rutile O2Ti, cobalt dopant on a titanium site (CoTi), net spin 3 μB at charge +2 and 2 μB at charge +1 by HSE (remark: the same atoms are lower as another defect; one charge is never the lowest (negative U); depends on the cell's size; such values missed their lab check) -> effective phonon energy at charge +2, +2/+1 configuration coordinate 22 meV, E(q = +1, R_eq of q = +2) − E(q = +1, R_eq of q = +1) 1.13 eV, mean number of phonons emitted (Huang–Rhys factor) on relaxing in charge state +1 from the charge +2 geometry 39, effective phonon energy at charge +1, +2/+1 configuration coordinate 24 meV
rhombohedral Bi2Se3 (R-3m), interstitial Ni by r2SCAN+rVV10 with HSE06 band edges (remark: a lower state may be missing; spin-orbit coupling matters here, and is left out; less sure for a partly filled d or f shell; a charge may not be stable; this method missed its lab check) -> transition level ε(+2/+1) measured from the VBM 0.58 eV, transition level ε(+2/+1) measured down from the CBM 0.23 eV, transition level ε(+1/0) measured from the VBM 0.69 eV, transition level ε(+1/0) measured down from the CBM 0.12 eV
Si2Ti (Fddd), free-standing (010) nanofilm (thickness 1.24 nm), with a the shortest axis and c the longest, 18 atomic layers, both faces Si-terminated and cut 0.72 Å above the next Ti layer, with 4.9 N atoms/nm² adsorbed in an ordered layer on the top face by PBEsol on rescaled r2SCAN geometries (remark: partly reconstructed from the ideal cut) -> Fermi-level DOS normalized per conductor atom 0.383 states/(eV atom)
SiO2(101) (α-cristobalite, single SiOH: 4.9 nm⁻²), O atom (in C3H9O4Si; bonded to O and Si) of the adsorbed product of the step O-SiHMe(OEt)* + O3 → O-SiH(OEt)(OOOMe)* (earlier: SiHMe(OEt)2 binds at O-H and loses OEt as EtOH), coverage 0.61 per nm² by PBEsol ΔSCF on r2SCAN+rVV10 geometries (remark: its lab check passed, but had no case like this; the product may have lower forms; less sure, as electrons probably drifted into a level that the hole pulls down) -> O 1s core ionization energy (relative to the vacuum level of the surface with no adsorbate, calibrated using one experimental peak) 538.29 eV, E_B(O 1s) − E_B(substrate O 1s) 0.35 eV
2H-WS2 (P63/mmc) with Mn on 4.17% of the W sites (7.7×10²⁰ cm⁻³), bulk layered crystal, periodic array of neutral dopants, at the undoped r2SCAN+rVV10 lattice, site symmetry mm2, no spin-orbit coupling by TASK on r2SCAN+rVV10 geometries (remark: not checked against measurements; another form is close in energy, and other methods may prefer it; one dopant per cell can't show mixed charge states) -> host-band free-carrier density normalised to the dopant density 0.00
Ir interstitial in a-InGaZnO4, charge +3, Fermi level at mid-gap, mean over cells' lowest sites by DD-PBE0 on r2SCAN geometries (remark: not checked against measurements; a learned potential made the glass; charge or spin leaves the guest in some cells; an electronic state is unsure) -> insertion energy relative to an isolated Ir atom -7.05 eV
reaction Ir(C2H4)2(Cp)* → Ir(C2H4)2* + (Cp)* on Ir(211) precovered with 7.7 NH per nm², 1.82 nm² cell by harmonic transition-state theory on rev-vdW-DF2 (remark: this method missed its lab check on clean surfaces' barriers; may be too fast, as any rise to the separated fragments isn't counted) -> log10 γ (reaction probability per gas-phase collision with the surface, no blocking by the layer, 300 °C) -0.2
NH2 on Si-terminated tetragonal MoSi2(112) at an initial Si adatom coverage of 16.9 × 10¹⁴ cm⁻², 1.24 nm² cell by RPBE//rev-vdW-DF2 (remark: the same calculation in rev-vdW-DF2 missed its lab check on clean surfaces; the surface itself rearranges; the layer rearranges into a lower form than its reference) -> formation energy relative to NH3(g) and H2(g) -0.54 eV, adsorption energy penalty vs. the clean surface (positive = weaker binding) 0.16 eV
orthorhombic Hf0.5Zr0.5O2 film between (001)-oriented tungsten electrodes, Hf atom (bonded to 5 O at 2.05 to 2.27 Å and 1 H at 2.22 Å; bonded to the added H; 2.0 Å into the orthorhombic Hf0.5Zr0.5O2 from the electrode's outer plane that the polarization points towards) at interstitial H (1.4 Å outside the electrode's outer plane that the polarization points towards) in a stack by r2SCAN ΔSCF (remark: atoms' shifts narrowly missed their lab check; one small model of the interface; without the defect, a final state screened by an electron from the metal, up to 1 eV under the poorly screened one; a final state screened by an electron from the metal, up to 1 eV under the poorly screened one; the frozen core made Hf's shifts 21% too large in test molecules) -> Hf 4f CLS vs. the same atom with the defect absent 0.16 eV
indium zinc oxide (amorphous, 1 In per 2 Zn), 84 O atoms, defect-free, quenched sample 6 by HSE06 on r2SCAN geometries (remark: such values missed their lab check; a learned potential made the glass) -> ¹⁷O C_Q magnitude averaged over all sites 2.80 MHz, magnitude of the ¹⁷O quadrupole coupling constant C_Q averaged over the 10 atoms with 3 metal nearest neighbors 4.37 MHz, magnitude of the ¹⁷O quadrupole coupling constant C_Q averaged over the 73 atoms with 4 metal nearest neighbors 2.60 MHz
H2S/zb-ZnS(110) (one molecule per top-layer Zn, 1/3 dissociated into SH and H), band of the S-H stretch of weakly hydrogen-bonded SH bonded to three Zn (one mode per cell) at the reacting site before the step S-H* + HfCl4 → S-HfCl3* + HCl, 1.2 nm² cell by GGA-PBEsol (remark: not checked against measurements) -> IR intensity per cell with the field normal to the surface 6.6 km/mol
GaN(10-10) with one NH2 on each top Ga and one H on each top N, with adsorbed CO, coverage 1.01 per nm², intact by r2SCAN+rVV10 (remark: at best metastable, as a reacted form is lower in r2SCAN+rVV10) -> shortest nonbonded distance from C of the adsorbed species to H of the substrate surface 2.61 Å, largest C-O bond length change, adsorbed minus free molecule 0.002 Å
vapor-phase conversion of Nb(CH3)3Cl2 to Nb(N(CH3)2)(CH3)2Cl2 by ligand exchange with SiH3N(CH3)2 (byproduct SiH3CH3) by transition-state theory with Eckart tunneling on r2SCAN-D4//ωB97X-D3(BJ) (remark: not checked against measurements) -> log10 of the high-pressure-limit rate constant (cm³ molecule⁻¹ s⁻¹) at 100 °C -30.4, log10 of the high-pressure-limit rate constant (cm³ molecule⁻¹ s⁻¹) at 200 °C -27.6, log10 of the high-pressure-limit rate constant (cm³ molecule⁻¹ s⁻¹) at 300 °C -25.8, log10 of the high-pressure-limit rate constant (cm³ molecule⁻¹ s⁻¹) at 400 °C -24.5
otherwise H-covered Si0.25Ge0.75(001)-2×1, band of the symmetric B-H stretch of BH2 bonded to two Si (one mode per cell) at the reacting site after the step B2H6(g) → BH3* + BH3(g) (at the two atoms of one dimer (bare Si and bare Si)), 2.5 nm² cell by r2SCAN+rVV10 (remark: the product may have lower forms) -> mean bond distance of the stretching bonds 1.199 Å, bond-parallel Cartesian force constant k_∥ between the two bonded atoms 21.1 eV/Å²
rutile O2Sn, oxygen interstitial (O_i), net spin 1 μB at charge +1 and 0 μB at charge 0 by HSE -> offset ΔQ of the potential energy curve minima for charge states +1 and 0 4.19 amu^½ Å, largest single-atom relaxation between charge states +1 and 0 0.28 Å
the gas-phase dissociative electron attachment e⁻ + MgCp(SiH3) → Mg(SiH3)⁻ + Cp by CCSD(T)//ωB97X-D3(BJ) (remark: not checked against measurements) -> minimum energy thermochemically required for the reaction at 0 K 2.44 eV